Calculated properties

Crystal & Space group & System & Method & Result \\
\hline
TaW3Mo4 & Pmmm & -0.75% biaxial strain in the (100) plane & LAK & density of electronic states g(E) within roughly 0.2 eV on either side of the Fermi level 0.449 states/eV per atom \\
TiCoPtCu & F-43m & - & MS-PBEl & density of electronic states g(E) within roughly 0.2 eV on either side of the Fermi level 0.363 states/eV per atom; mean Fermi velocity ⟨v_F⟩ 3.268 10⁵ m/s \\
In3GaPSb3 & R3m, no. 160 & under an applied pressure of 0.5 GPa & OFR2 & density of electronic states g(E) within roughly 0.2 eV on either side of the Fermi level 0.037 states/eV per atom \\
TcNiPdSe6 & P312, no. 149 & - & rVV10 & density of electronic states g(E) within roughly 0.2 eV on either side of the Fermi level 0.674 states/eV per atom; spin polarisation in the vicinity of the Fermi level -27.46 %; largest single-site spin moment (m_max) 1.526 μ_B \\
Ga4AlAsSb4 & R3m, no. 160 & - & DFT (PBEsol) & density of electronic states g(E) within roughly 0.2 eV on either side of the Fermi level 0.034 states/eV per atom; Hill-averaged shear modulus G_H 31.29 GPa; Hill Young's modulus E_H 78.78 GPa; elastic constant C11 100.1 GPa; elastic constant C12 34.04 GPa; elastic constant C13 27.97 GPa \\
LaPt2Si & R-3m & - & DFT (PBEsol) & density of electronic states g(E) within roughly 0.2 eV on either side of the Fermi level 0.447 states/eV per atom; mean Fermi velocity ⟨v_F⟩ 6.169 10⁵ m/s; Hill-averaged shear modulus G_H 35.04 GPa; Hill Young's modulus E_H 96.22 GPa; elastic constant C11 205.1 GPa; elastic constant C12 111.5 GPa \\
MoTa2W3 & P-3m1 & - & r2SCAN+SOC & density of electronic states g(E) within roughly 0.2 eV on either side of the Fermi level 0.401 states/eV per atom \\
CsCl-type PdCu & - & - & HSE06 hybrid DFT & density of electronic states g(E) within roughly 0.2 eV on either side of the Fermi level 0.215 states/eV per atom; mean Fermi velocity ⟨v_F⟩ 9.083 10⁵ m/s \\